Simulation summary

HfSiO₄ (No. 141), (N_O + V_O) complex, charge 0, spin 1/2, about Cs symmetry, nucleus: Si with 4 O at 1.63 to 1.65 Å, 5.5 Å from the atom with the most spin / r2SCAN on HSE06 geometries (remark: this charge is never the stable one) / spin density integrated over the atom's Voronoi cell: 0.003 electrons
hexagonal La₂O₃ (No. 164), Al_La, charge -1, spin 1/2, about Cs symmetry, nucleus: La with 7 O at 2.32 to 2.73 Å, 3.86 Å from the atom with the most spin, mean of 2 alike / r2SCAN on HSE06 geometries (remark: the cell is far too small for this state) / spin density integrated over the atom's Voronoi cell: 0.007 electrons
diamond cubic Si (Fd-3m), interstitial Ir, charge 0, spin 1/2, about Cs symmetry, nucleus: Si with 4 Si at 2.33 to 2.53 Å and 1 Ir at 2.38 Å, 4.69 Å from the atom with the most spin / DFT-HSE06 / spin density integrated over the atom's Voronoi cell: 0.135 electrons / integrated s spin density inside the atomic PAW sphere: 0.003 electrons / local p-channel spin population (PAW-sphere projection): 0.050 electrons / d contribution to the site's PAW-sphere spin magnetisation: 0.001 electrons
4H-SiC (P63mc), Cr on Si's site, 4H polytype, charge 0, spin 1, on the quasi-cubic site of Si, about C3v symmetry, nucleus: Cr with 4 C at 1.94 to 1.97 Å, part of the defect and with the most spin / DD-PBE0 on HSE06 geometries / spin density integrated over the atom's Voronoi cell: 2.121 electrons
monoclinic HfO2 (P21/c), N on O's site next to interstitial H, charge -1, spin 1/2, on the O site with 3 Hf at a mean 2.08 Å, about C1 symmetry, nucleus: Hf with 6 O at 2.11 to 2.25 Å, 1 N at 2.15 Å and 1 H at 2.39 Å, with the most spin / DFT-HSE06 (remark: this charge is never the stable one) / spin density integrated over the atom's Voronoi cell: 0.256 electrons / integrated s spin density inside the atomic PAW sphere: 0.001 electrons / local p-channel spin population (PAW-sphere projection): 0.003 electrons / d contribution to the site's PAW-sphere spin magnetisation: 0.228 electrons
diamond (C), F_C, charge 0, spin 3/2, about C3v symmetry, nucleus: C with 4 C at 1.53 to 1.55 Å, 2.31 Å from the atom with the most spin, mean of 3 alike / r2SCAN on HSE06 geometries (remark: a state with opposed spins is lower; not HSE06's ground state) / spin density integrated over the atom's Voronoi cell: 0.047 electrons
zinc-blende SiGe, (P_Ge + V_Si) complex, an ordered alloy, charge -2, spin 1/2, about Cs symmetry, nucleus: Ge with 3 Si at 2.42 to 2.47 Å, with the most spin, mean of 2 alike / DFT-HSE06 / spin density integrated over the atom's Voronoi cell: 0.207 electrons / integrated s spin density inside the atomic PAW sphere: 0.059 electrons / local p-channel spin population (PAW-sphere projection): 0.079 electrons
beta-Si3N4 (P63/m), interstitial C, charge 0, spin 1, about Cs symmetry, nucleus: Si with 4 N at 1.72 to 1.74 Å, 3.3 Å from the atom with the most spin, mean of 2 alike / PBEsol on HSE06 geometries / spin density integrated over the atom's Voronoi cell: 0.002 electrons
α-quartz SiO2 (P3221), Al on Si's site next to As on Si's site, charge -1, spin 1/2, about C1 symmetry, nucleus: Si with 4 O at 1.61 to 1.62 Å, 3.12 Å from the atom with the most spin / DD-PBE0 on HSE06 geometries (remark: this charge is never the stable one) / spin density integrated over the atom's Voronoi cell: 0.003 electrons
beta-Ga₂O₃ (No. 12), Cr_Ga, charge +1, spin 1, on the Ga site with 6 O at a mean 2.00 Å, about Cs symmetry, nucleus: Cr with 6 O at 1.85 to 2.02 Å, part of the defect and with the most spin / DFT-HSE06 / spin density integrated over the atom's Voronoi cell: 2.016 electrons / integrated s spin density inside the atomic PAW sphere: 0.020 electrons / local p-channel spin population (PAW-sphere projection): 0.023 electrons / d contribution to the site's PAW-sphere spin magnetisation: 2.000 electrons
cassiterite (SnO₂), (V_O + V_Sn) complex, charge -1, spin 1/2, about C1 symmetry, nucleus: Sn with 6 O at 1.93 to 2.13 Å, 2.09 Å from the atom with the most spin / r2SCAN on HSE06 geometries / spin density integrated over the atom's Voronoi cell: -0.006 electrons
monoclinic ZrO₂, (N_O + V_O) complex, charge 0, spin 1/2, on the O site with 4 Zr at a mean 2.21 Å and the O site with 3 Zr at a mean 2.09 Å, about C1 symmetry, nucleus: Zr with 7 O at 2.06 to 2.28 Å, 3.39 Å from the atom with the most spin / r2SCAN on HSE06 geometries / spin density integrated over the atom's Voronoi cell: 0.007 electrons
corundum (Al₂O₃), Fe_Al, charge +2, spin 3/2, about C3 symmetry, nucleus: Fe with 6 O at 1.80 to 1.91 Å, part of the defect and with the most spin / DD-PBE0 on HSE06 geometries / spin density integrated over the atom's Voronoi cell: 3.034 electrons
alpha-Ge, V_Ge, at the measured lattice, charge -2, spin 1, about C3v symmetry, nucleus: Ge with 4 Ge at 2.45 to 2.47 Å, 4.27 Å from the atom with the most spin, mean of 6 alike / r2SCAN on HSE06 geometries (remark: the ground state is unsure; probably depends on the cell's size; sensitive to the k-mesh) / spin density integrated over the atom's Voronoi cell: 0.035 electrons
ZnGaInO₄ (No. 10), Ag_Ga, Ga and Zn ordered in rows, charge -1, spin 1/2, about Cs symmetry, nucleus: Ag with 5 O at 2.09 to 2.23 Å, part of the defect and with the most spin / r2SCAN on HSE06 geometries / spin density integrated over the atom's Voronoi cell: 0.449 electrons